Simulation summary

| Compound | Symmetry | System | Theory | Remark | Result |
|---|---|---|---|---|---|
| S-substituted polar orthorhombic HfO2 (Pca2_1) with S on 6.25% of the anion sites | - | stress-free, Hf32O60S4 cell, lowest unconstrained path found for polarization reversal in 32 formula units | LDA | not checked against measurements | ferroelectric switching barrier 30.0 meV per formula unit |
| YAG (Y3Al5O12) | Ia-3d | Pd on Y's site | r2SCAN | - | closest palladium–oxygen distance, charge state +2 2.00 angstrom; Δr(Pd) from the lattice site, q = +2 0.46 angstrom; closest palladium–oxygen distance, charge state -2 2.18 angstrom; Δr(Pd) from the lattice site, q = -2 0.74 angstrom; closest palladium–oxygen distance, charge state -3 2.26 angstrom; Δr(Pd) from the lattice site, q = -3 0.71 angstrom |
| monoclinic ZrO2 | P21/c | Cr on Zr's site, charge -2, spin 2, about C1 symmetry, nucleus: Cr with 4 O at 1.98 to 2.12 Å, part of the defect and with the most spin | HSE06 | not checked against measurements | ⁵³Cr quadrupole coupling constant -9.50 MHz; η_Q 0.39 |
| Ru(0001) surface with a 1/4 ML p(2×2) oxygen adlayer in hcp hollow sites | - | C atom (bonded to 3 H and O; one of 3 alike) of intact adsorbed Si(nPr)(OMe)3, coverage 0.57 per nm² | RPBE ΔSCF on r2SCAN+rVV10 geometries | not checked against measurements | core-level C 1s binding-energy shift (relative to C bonded to 3 H and O in gaseous Si(nPr)(OMe)3, a mean over 3 such atoms, after adding the adsorbate-free surface's work function) -0.81 eV |
| NbC | Fm-3m | K on Nb's site, rich limits set by the pure elements or spontaneous vacancies, ignoring other compounds | optB86b-vdW on r2SCAN geometries | not checked against measurements; may not be converged with the cell's size | solution energy of K under Nb-rich conditions, relative to bulk K 5.72 eV; solution energy of K under C-rich conditions, relative to bulk K 5.60 eV |
| AlMo3 | Pm-3n | one B atom captured by the Mo monovacancy, B next to 11 Mo and 1 Al, one Al atom moved from its own site to a site of Mo | r2SCAN | rough, from a coarse k-mesh | V_rel -6.6 Å^3 |
| SiO2(101) surface (α-cristobalite) bearing 4.9 OH/nm² as single silanols | - | reaction O-As(OEt)2* + Sb(SiMe3)3 → O-As(OEt)(Sb(SiMe3)2)* + SiMe3(OEt) (ligand swap with a co-reactant; following O-H* + As(OEt)3 → O-As(OEt)2* + EtOH; the grafted As is bonded to one O of the surface), 1.63 nm² cell | r2SCAN+rVV10 | not checked against measurements | adsorption energy of the reactant before it reacts (negative values mean binding) -0.82 eV; reaction energy with both reactants and products at infinite separation -0.79 eV; reaction energy for the lowest-energy site found, between separated reactants and separated products -0.96 eV; reaction energy ΔE, separated reactants → adsorbed products (before desorption) -1.24 eV; desorption energy of the gaseous product 0.45 eV |
| amorphous In-Zn oxide (In:Zn = 2:1) | - | metal with a share of the trapped electrons at an O vacancy holding one H (charge -1; with two electrons trapped on metals) | HSE06 on r2SCAN geometries | such values missed their lab check, which had only other elements; a learned potential made the glass; most sites may ionize in a larger cell; some sites aren't minima in HSE06; some sites include a lasting rearrangement of the glass; most sites are probably less stable than at charge +1 | mean magnitude of the ¹¹⁵In quadrupolar coupling constant C_Q over the 16 sites coordinated by 4 O 240 MHz |
| a-Ga-Zn-O (cation ratio Ga:Zn = 1:1) | - | Ga atom (neighbours O at 1.83, 1.89 and 1.90 Å; H at 1.62 Å; nearest metal Zn at 2.85 Å; 1.62 Å from the defect) at an O vacancy holding one H (charge +1; as H on metal; the missing O was bonded to 2 Ga and 2 Zn; nearest metals Ga at 1.8 Å, Ga at 2.1 Å, Zn at 2.4 Å, Zn at 2.4 Å and Zn at 3.5 Å) | r2SCAN ΔSCF | not checked against measurements; a learned potential made the glass; without the cell's charged background, about 0.2 eV higher per unit of positive charge | Ga 2p core-level binding energy shift relative to the Ga average in the defect-free film 0.23 eV |
| GaN(10-10), with one OH on each top Ga and one H on each top N, after replacing 4.1 OH per nm² by F | - | reaction OH(surface) + HF(g) → F(surface) + H2O(g), 0.99 nm² cell | rev-vdW-DF2//r2SCAN+rVV10 | not checked against measurements | average ΔE of reaction over the coverage range from zero to the present coverage -0.23 eV; incremental reaction energy, averaged from 2.0 per nm² up to this coverage -0.23 eV |
| gaseous iPrCp | - | name: isopropylcyclopentadienyl radical | binary-encounter-Bethe (BEB) theory on Hartree-Fock orbitals with an ωB97M-V threshold | not checked against measurements; its ionization threshold is unsure | total EI cross section (10 eV) 0.607 Å²; total EI cross section (12 eV) 1.24 Å² |
| the aqueous cleavage of the Sn-O bond of Sn(CH3)(OH)2-OSn(OH)2CH3 (a cluster model of a tin-oxo resist) by H2O2 (keeping its O-O bond) | - | 3 further explicit waters, etchant at 1 mol/L, a path on which the metal first binds the new group | r2SCAN-D4/SMD//B3LYP-D4 | this method missed its lab check; includes the metal's uptake of water; the metal may hold too few waters; forms with a further bridge, which can be much lower, were left out | Gibbs free energy of the reactant complex relative to the separated reactants at 25 °C -26.6 kJ/mol; Gibbs free energy of the first transition state (Sn-O bond formation) relative to the separated reactants at 25 °C -14.0 kJ/mol; free-energy difference at 25 °C (first intermediate, with the bond intact and a non-water entering group attached to the metal, minus separated reactants) -27.2 kJ/mol; relative free energy of the second transition structure (H transfer) at 25 °C, with the sum of the isolated reactants set to zero -24.7 kJ/mol; ΔG(separated reactants → Int2) at 25 °C, with the bond still intact and a new ligand other than water on the metal -28.9 kJ/mol; free energy of the third transition state (Sn-O bond breaking) with respect to the isolated reactants at 25 °C -11.4 kJ/mol |
| surface step CH3CHCH2N(CH3)CH3* → CH3CHCH2* + N(CH3)2* on aluminum/copper-terminated θ-CuAl2(101) | - | - | rev-vdW-DF2 | not checked against measurements | surface reaction energy ΔE, each adsorbate in its own cell -0.14 eV |
| TaC | Fm-3m | I_i diffusion, at rest I takes a site of C and pushes that atom out, at the highest saddle for diffusion in three dimensions, I next to 4 C and 4 Ta | r2SCAN | - | I Bader charge 0.27 e; I Bader volume 15.2 Å^3 |
| aminated monoclinic HfO2(001), with 3.8 bridging NH2 and 3.8 bridging OH per nm² | - | reaction N-H* + AlMe3 → N-AlMe2* + CH4 (first ligand exchange), 1.06 nm² cell | HSE06-D3(BJ)//r2SCAN+rVV10 | not checked against measurements | ΔE_ads of the pre-reaction complex (negative when bound) -1.73 eV; E_rxn (non-interacting reactants to non-interacting products) -2.23 eV; net energy change from isolated reactants to isolated products at the most favorable site examined -2.37 eV; ΔE (separated reactants → adsorbed products, before desorption) -2.51 eV; desorption energy of the gas-phase product 0.28 eV |
| otherwise H-terminated Si(110) | - | band of the bend of SiH bonded to two Cl and Ge (the lower in wavenumber of 2 such; one mode per cell) at the reacting site after the step SiHCl3(g) → SiHCl2* + Cl* (at two bonded surface atoms (bare Ge and bare Ge)), 1.3 nm² cell | PBEsol | the product may have lower forms | harmonic normal-mode frequency 698 cm⁻¹ |